HfO2 (Pca2_1), Si at the Hf position complexed with C at the O position (Si(Hf)–C(O)), charge -1, spin 1/2, on the O site with 4 Hf at a mean 2.18 Å, about C1 symmetry, nucleus: O with 4 Hf at 2.11 to 2.29 Å, 2.75 Å from the atom with the most spin by r2SCAN on HSE06 geometries (remark: this charge is never the stable one; the electron may be partly the host's own; the sign means little, as η is near 1) => ¹⁷O quadrupolar coupling constant CQ -1.03 MHz
cubic Y2O3 (Ia-3), Bi on Y's site, charge -3, spin 1/2, on the Y site with 6 O at a mean 2.28 Å, about C1 symmetry, nucleus: O with 3 Y at 2.10 to 2.27 Å, 3.2 Å from the atom with the most spin by r2SCAN on HSE06 geometries (remark: this charge is never the stable one) => ¹⁷O quadrupolar coupling constant CQ -1.33 MHz, spin density integrated over the atom's Voronoi cell 0.040 electrons
sapphire (Al2O3), Ag at the Al position (Ag(Al)), charge +1, spin 1/2, about C1 symmetry, nucleus: O with 3 Al at 1.86 to 1.99 Å and 1 Ag at 1.96 Å, 1.96 Å from the atom with the most spin by r2SCAN on HSE06 geometries => ¹⁷O quadrupolar coupling constant CQ -7.41 MHz, spin density integrated over the atom's Voronoi cell 0.023 electrons
rutile TiO2 (P4_2/mnm), Ir at the Ti position (Ir(Ti)), charge 0, spin 1/2, about C2h symmetry, nucleus: O with 3 Ti at 1.94 to 1.98 Å, 4.57 Å from the atom with the most spin, mean of 4 alike by r2SCAN on HSE06 geometries => ¹⁷O quadrupolar coupling constant CQ 1.32 MHz, spin density integrated over the atom's Voronoi cell 0.003 electrons